According to DFT (LDA), tetragonal V<sub>3</sub>B<sub>2</sub> (100) in No. 127 (5.7 Å slab) (remark: doubtful: it includes the strain energy of another functional's geometry) has a specific surface energy of 4.46 J m-2.